When gaseous Ti(NH2) (name: amidotitanium) is calculated with ωB97M-V//ωB97X-D3(BJ), the energy change of the cation on relaxation from the neutral geometry is -0.04 eV and the anion relaxation energy (E_relaxed − E_neutral geometry) is -0.02 eV.
We ran harmonic transition-state theory on optB88-vdW//rev-vdW-DF2 on the dissociation of adsorbed PO into adsorbed O and P on Ir(211) (remark: the same calculation in rev-vdW-DF2 missed its lab check on barriers) and found that its log10 of the forward rate coefficient in s⁻¹ at 200 °C is 4.9, its log10 of the forward rate coefficient in s⁻¹ at 300 °C is 6.2, its log10 of the forward rate coefficient in s⁻¹ at 400 °C is 7.2 and its log10 of the backward rate constant in site⁻¹ s⁻¹ at 300 °C and unit coverages is 2.7.
We ran PBE0-D3(BJ) on gaseous SnMe2(NH2)2 and found that its coordination bond length Sn-C, central atom to ligand is 2.131 angstrom, its coordination bond length Sn-N, central atom to ligand is 2.045 angstrom, its intrinsic atomic orbital partial charge on the central tin is 1.38 e and its net atomic charge of the central tin atom by Bader partitioning is 1.88 e.
When a Ga atom (with a share of the trapped electrons; neighbours O at 1.85, 1.92 and 1.96 Å; nearest metal In at 2.76 Å; 1.69 Å from the defect) at an O vacancy (charge 0; the missing O was bonded to 1 In, 1 Ga and 2 Zn; nearest metals Ga at 1.7 Å, In at 1.8 Å, Zn at 2.5 Å, Zn at 2.6 Å and Ga at 3.4 Å) in amorphous InGaZnO4 (cooled at 270 K/ps) is calculated with r2SCAN meta-GGA (remark: a learned potential made the glass), the excess s-electron population in the atomic sphere over that of the same atom in the absence of the defect is 0.10.
When an adlayer of PF3 on Ru/Si-terminated CsCl-type RuSi(110) (0.97 nm² cell) is calculated with rev-vdW-DF2, the φ (coverage 1.0 nm⁻²) is 5.25 eV, the mean Bader partial charge summed over each adsorbate, at 1.0 adsorbates per square nanometer is -0.03 e, the φ (coverage 2.1 nm⁻²) is 5.31 eV, the mean Bader partial charge summed over each adsorbate, at 2.1 adsorbates per square nanometer is -0.02 e, the φ (coverage 3.1 nm⁻²) is 5.30 eV and the mean Bader partial charge summed over each adsorbate, at 3.1 adsorbates per square nanometer is -0.01 e.
We ran harmonic transition-state theory on optB88-vdW//rev-vdW-DF2 on the decomposition of adsorbed CHC(CH)N to adsorbed CHCCH and adsorbed N on silicon-terminated CoSi2(111) with 16.1 preadsorbed silicon atoms per square nanometer (1.12 nm² surface supercell) (remark: the same calculation in rev-vdW-DF2 missed its lab check on clean surfaces' barriers) and found that its log10 of the forward rate coefficient in s⁻¹ at 200 °C is 4.1, its log10 of the forward rate coefficient in s⁻¹ at 300 °C is 5.7 and its log10 of the forward rate coefficient in s⁻¹ at 400 °C is 6.9.
When an O atom (neighbours Ga at 1.90 Å (which has 5 O), Zn at 1.91 Å (4 O), Zn at 2.01 Å (5 O), Zn at 2.22 Å (4 O)) in amorphous In-Ga-Zn-O (In:Ga:Zn = 1:3:6) (quenched sample no. 4, free of defects, convolved with a 1 eV broadening function, energies calibrated on the observed peak of ZnO) is calculated with LAK with a full core hole on r²SCAN geometries (remark: such values missed their lab check; a learned potential made the glass), the E_onset (O K-edge, σ = 0.25 Mb) is 532.03 eV, the O K-edge XAS centroid (528–548 eV) is 538.70 eV, the O K-edge XAS peak position (1st of 3 peaks) is 534.2 eV, the O K-edge XAS peak position (peak 2 of 3) is 538.4 eV and the energy position of peak 3 of 3 in the O K-edge absorption spectrum is 541.2 eV.
When an In atom (bonded to 6 O at 2.03 to 2.62 Å) in amorphous In-Ga-Zn-O (In:Ga:Zn = 2:3:1) (pristine structure from quench run 2) is calculated with r2SCAN meta-GGA (remark: such values missed their lab check, which had only other elements; a learned potential made the glass), the indium-115 quadrupolar coupling C_Q is -261 MHz and the quadrupolar asymmetry is 0.78.
We ran ωB97M-V//ωB97X-D3(BJ) on gaseous GeCl2I (name: dichloroiodogermyl radical) (remark: not checked against measurements; probably a little low, as the bonds to iodine come out too short) and found that its vertical electron affinity is 2.95 eV and its vertical photodetachment energy of the anion is 4.27 eV.
We ran r²SCAN+rVV10 on tetrakis(dimethylamido)molybdenum adsorbed on β-Si3N4(0001) with 6.0 OH and 6.0 NH per nm² (1.50 nm² cell) (remark: the slab has a lower form) and found that its d_min(N_molecule–H_surface) is 1.56 angstrom, its percentage elongation of the most stretched Mo-N bond of the adsorbate is 4 % and its net QTAIM (Bader) charge of the adsorbed species is 0.12 e.
When an N dangling bond (backed by three Ga) with added F near the interface of Al2O3 on GaN(0001) (1.3 Å into the GaN from interface 2, the N face, (000-1), of GaN against Al2O3) is calculated with r2SCAN meta-GGA (remark: one site in one model; the site was built around H, so may be tight; a lower structure may be missing; not checked against measurements), the binding energy (positive if bound) relative to interstitial F 5.1 Å into the GaN (Fermi level at the VBM of GaN) is 2.57 eV.
When a C atom (bonded to 2 H, O and C; one of 3 alike) of intact adsorbed (3-aminopropyl)triethoxysilane on hydroxylated monoclinic HfO2(-111) surface (2.3 terminal OH/nm², 2.3 bridging OH/nm²) (surface coverage 0.76 nm⁻²) is calculated with PBEsol ΔSCF on r²SCAN+rVV10 geometries (remark: its lab check passed, but had no case like this; partly dissociated, with a bond stretched by over 18%; a bond of the surface opens), the C 1s core-level binding energy (CLBE, from the surface's pre-adsorption vacuum level, aligned to one measured peak) is 291.22 eV.